RuAl$_{2}$ (I4/mmm) | Boltzmann transport with scattering in proportion to the density of states (r²SCAN's bands fitted to HSE06's, with spin-orbit coupling) | Seebeck coefficient α (no doping, 600 K, 1/τ ∝ DOS): 415 μV/K | S (n-type, 10²⁰ cm⁻³, 600 K, τ ∝ 1/DOS): -244 μV/K | p-type Seebeck coefficient S (10²⁰ cm⁻³, 600 K, DOS-proportional scattering): 87 μV/K
CdSb$_{2}$ (I4$_{1}$22), temperature: 600, bands: hse06 | Boltzmann transport with scattering in proportion to the density of states (r²SCAN's bands fitted to HSE06's, with spin-orbit coupling) | Seebeck coefficient α (no doping, 600 K, 1/τ ∝ DOS): -306 μV/K
hexagonal GST124, temperature: 600, bands: hse06 | Boltzmann transport with scattering in proportion to the density of states (r²SCAN's bands fitted to HSE06's, with spin-orbit coupling) | Seebeck coefficient α (no doping, 600 K, 1/τ ∝ DOS): 71 μV/K
bismuth telluride (Fddd), temperature: 600, bands: hse06 | Boltzmann transport with scattering in proportion to the density of states (r²SCAN's bands fitted to HSE06's, without spin-orbit coupling) | Seebeck coefficient α (no doping, 600 K, 1/τ ∝ DOS): -554 μV/K
antimony selenide (P$\bar{3}$m1), temperature: 600, bands: hse06 | Boltzmann transport with scattering in proportion to the density of states (r²SCAN's bands fitted to HSE06's, with spin-orbit coupling) | Seebeck coefficient α (no doping, 600 K, 1/τ ∝ DOS): -207 μV/K
Ca$_{2}$RuPdH$_{6}$ (Fm$\bar{3}$m), temperature: 600, bands: hse06 | Boltzmann transport with scattering in proportion to the density of states (r²SCAN's bands fitted to HSE06's, with spin-orbit coupling) | Seebeck coefficient α (no doping, 600 K, 1/τ ∝ DOS): -279 μV/K
WSi2 (Cccm) | Boltzmann transport with scattering in proportion to the density of states (r²SCAN's bands fitted to HSE06's, with spin-orbit coupling) | Seebeck coefficient α (no doping, 600 K, 1/τ ∝ DOS): -14 μV/K | S (n-type, 10²⁰ cm⁻³, 600 K, τ ∝ 1/DOS): -22 μV/K | p-type Seebeck coefficient S (10²⁰ cm⁻³, 600 K, DOS-proportional scattering): -2 μV/K
CaPbSnTe$_{3}$ (I4mm), temperature: 600, bands: hse06 | Boltzmann transport with scattering in proportion to the density of states (r²SCAN's bands fitted to HSE06's, with spin-orbit coupling) | Seebeck coefficient α (no doping, 600 K, 1/τ ∝ DOS): -238 μV/K
LiBaYCd$_{3}$Sb$_{4}$ (P2$_{1}$/m), temperature: 600, bands: hse06 | Boltzmann transport with scattering in proportion to the density of states (r²SCAN's bands fitted to HSE06's, with spin-orbit coupling) | Seebeck coefficient α (no doping, 600 K, 1/τ ∝ DOS): 218 μV/K
ScWB$_{4}$ (Pbam), temperature: 600, bands: hse06 | Boltzmann transport with scattering in proportion to the density of states (r²SCAN's bands fitted to HSE06's, with spin-orbit coupling) | Seebeck coefficient α (no doping, 600 K, 1/τ ∝ DOS): 176 μV/K
PtSeS (P3m1), temperature: 600, bands: hse06 | Boltzmann transport with scattering in proportion to the density of states (r²SCAN's bands fitted to HSE06's, with spin-orbit coupling) | Seebeck coefficient α (no doping, 600 K, 1/τ ∝ DOS): 78 μV/K